Simulation summary

With DFT-r2SCAN, we obtain for Zr2WRe3 (R-3m) a D_calc of 14.50 g/cm^3, a signed distance to the hull of all other phases (positive above) of 16 meV per atom, a cohesive energy per atom of 7.33 eV/atom and a DOS at the Fermi level of 0.84 per eV per atom. With DFT-r2SCAN, we obtain for a neutral Fe vacancy in Y2Fe3Si6 (P-3m1) a change in total supercell magnetisation on introducing a vacancy of 1.49 Bohr magnetons. Calculations on the (101) Zr2W3Re surface (Pmma) with DFT-r2SCAN yield a specific surface energy of 3.24 J m⁻². Calculations on ordered Mg0.5Zn0.5AlAsTe (P-421m) with DFT-HSE06 yield a calculated minimum direct band gap of 2.39 eV and a calculated E_gap with SO coupling of 2.21 eV. Calculations on MnCo2 (P-3m1) with DFT-r2SCAN yield an incompressibility of 161 GPa. With r²SCAN+rVV10, we obtain for CsSc16Te20 (P2/m) a D_calc of 5.22 g/cm^3, a signed distance to the hull of all other phases (positive above) of 22 meV per atom, a cohesive energy per atom of 4.62 eV/atom and a DOS at the Fermi level of 0.40 per eV per atom. Calculations on ZnBe3O4 (I-42m) with DFT-r2SCAN yield a D_calc of 4.08 g/cm^3, a signed distance to the hull of all other phases (positive above) of 82 meV per atom and a cohesive energy per atom of 5.57 eV/atom. With r²SCAN+rVV10, we obtain for the (101) Li3Tl2Cd6InTe4Se8 surface (P2) (remark: perhaps lowered by a distortion) a specific surface energy of 0.47 J m⁻². Calculations on V2Mo2O11 (C2) with r²SCAN+rVV10 yield a D_calc of 3.94 g/cm^3, a signed distance to the hull of all other phases (positive above) of 28 meV per atom and a cohesive energy per atom of 5.80 eV/atom. Calculations on RbMgSiTe3 (C2/m) with r²SCAN+rVV10 yield a ΔEf of -0.78 eV/atom. Calculations on TaMo2Ga2B4 (Immm) with DFT-r2SCAN yield a ΔEf of -0.47 eV/atom. With DFT-r2SCAN, we obtain for Zr3O5(SO3) (P21/c) an atomic volume of 12.3 A^3/atom. With DFT-r2SCAN, we obtain for CaV3Sb4 (Fmmm) an incompressibility of 56 GPa. With DFT-r2SCAN, we obtain for ordered Hf0.5Zr0.5AlCN (R-3m) an atomic volume of 12.2 A^3/atom. With DFT-r2SCAN, we obtain for the (010) Ba3O2Te surface (Cmcm) a r2SCAN molecular adsorption energy of H2 of -0.09 eV. Calculations on the (100) surface of Tl2Mg7Zn15Te24 (P1) with DFT-r2SCAN yield a specific surface energy of 0.32 J m⁻². With DFT-r2SCAN, we obtain for lithium metahafnate (Immm) a total magnetic moment per atom of 0.00 μ_B/atom. Calculations on Mn2FeCoAl4 (C2/m) with DFT-r2SCAN yield an atomic volume of 12.8 A^3/atom. With DFT-r2SCAN, we obtain for the (01-12) surface of NaSr15Ir8Ta8O48 (R3) a specific surface energy of 1.42 J m⁻². With HSEsol, we obtain for TcSn15Ge31Si16O (P1) (remark: the magnetic order is undecided) a max. atomic moment of 2.24 Bohr magnetons and a Js of 0.02 T. With DFT-r2SCAN, we obtain for TlGaTe2 (C2) a total magnetic moment per atom of 0.00 μ_B/atom. With DFT-r2SCAN, we obtain for NaV11S2 (P4/mmm) a total magnetic moment per atom of 0.00 μ_B/atom. Calculations on La12RuIr6 (R-3) with DFT-r2SCAN yield a D_calc of 8.40 g/cm^3, a signed distance to the hull of all other phases (positive above) of 0 meV per atom, a cohesive energy per atom of 5.73 eV/atom and a DOS at the Fermi level of 0.52 per eV per atom. Calculations on In2AlN3 (Cc) with r²SCAN+rVV10 yield a ΔEf of -0.62 eV/atom.